VIr2Rh (space group P4/mmm), +2% biaxial strain in the (110) plane; DFT (LDA); average DOS within approximately ±0.2 eV of the Fermi level: 0.575 states/eV per atom; Fermi velocity averaged over the Fermi surface: 4.727 10⁵ m/s; E_strain: 23.79 meV/atom; average in-plane stress (σxx + σyy)/2 (tensile > 0): 13.95 GPa
InRhLi₂ (space group F-43m, No. 216); DFT (r2SCAN); average DOS within approximately ±0.2 eV of the Fermi level: 0.339 states/eV per atom; Fermi velocity averaged over the Fermi surface: 7.912 10⁵ m/s; isotropically averaged Drude plasma energy: 6.212 eV; bulk resistivity × MFP, directional mean: 10.74 10⁻¹⁶ Ω m²
Al₅PtRu₄ (space group P4/mmm, No. 123); r²SCAN+rVV10; average DOS within approximately ±0.2 eV of the Fermi level: 0.593 states/eV per atom
NbSnS2Se2 (space group P-3m1), -2.4% biaxial strain in the (0001) plane; SG4; average DOS within approximately ±0.2 eV of the Fermi level: 0.346 states/eV per atom